Within DFT-r2SCAN, KTh2ZrAs4 [R-3m] is found to have a V/N of 27.6 Å3/atom. In the lab, LaBO3 (high-temperature monoclinic, P21/m) shows a density of 5.12 g/cm³ (X-ray density). aragonite-type LaBO<sub>3</sub> was studied in DFT-r2SCAN, where its D<sub>calc</sub> equals 5.30 g/cm³ and its atomisation energy per atom equals 7.07 eV/atom. C in Al40In8N48 at +1% strain was studied in HSE (32% exact exchange), where its energy above the strain-free binary end members equals 84 meV per cation. Within DFT-HSE06, cubic Cl3RbSr is found to have a computed band gap E<sub>g</sub> of 5.95 eV. Within DFT-r2SCAN, Hf<sub>6</sub>Hg<sub>4</sub>C<sub>5</sub> [R-3m, #166] is found to have a D<sub>calc</sub> of 13.56 g/cm³, an E<sub>hull</sub> (compound itself excluded from the hull) of 16 meV/atom, an atomisation energy per atom of 5.97 eV/atom and an electronic DOS g(E<sub>F</sub>) of 0.24 per eV per atom. NaAlF<sub>4</sub> [Cmcm, #63] (element: Na, temperature: 600, vacancies: 2) was studied in PET-MAD corrected by r2SCAN, by classical dynamics, where its log Na-ion conductivity (or upper bound) at 600 K with 2% Na vacancies equals -1.74 log₁₀ of S/cm. Within CCSD(T) embedded in MP2, (CH<sub>3</sub>)(SiH<sub>3</sub>)PH adsorbed on a Si–Ge dimer of the Si(100) surface under −3% strain is found to have an adsorption energy E<sub>ads</sub> of the intact molecule (positive if exothermic) of 1.54 eV, a H-shift barrier of 0.819 eV, an E<sub>bind</sub> (dissociative adsorption) of 2.59 eV and an exothermicity −ΔE of adsorbate dissociation of 1.05 eV. CaFe2O4-type BaEr<sub>2</sub>O<sub>4</sub> was studied in r2SCAN, with faces that a learned potential relaxed and DFT didn't, where its formation energy of a 5 nm nanoparticle from MLIP-relaxed slabs (no DFT relaxation) equals -3.505 eV/atom. When KCl (rock-salt, Fm-3m) is measured, the electronic permittivity is 2.17 (300 K). B2 KCl was studied in DFT-r2SCAN, where its r2SCAN electronic dielectric constant equals 2.53. Zn<sub>3</sub>(PO<sub>4</sub>)<sub>2</sub> [P1, #1] was studied in r2SCAN+rVV10, where its net magnetic moment μ equals 0.00 μB/atom. a (012)-oriented RhPtGe surface [Pnma, #62] was studied in DFT-r2SCAN, where its vacuum work function equals 4.89 eV. Within DFT-r2SCAN, La<sub>2</sub>Os<sub>2</sub>I [P-6m2, #187] (face: (0 0 1)) is found to have a mean surface energy of the equilibrium morphology of 0.66 J m-2, a largest {hkl} Wulff area fraction of 43 %, a Wulff shape flatness of 2.6, a degree of elongation of the equilibrium particle shape of 1, a sphericity of the equilibrium crystal shape of 0.81 and a {0001} Wulff area fraction of 43 %.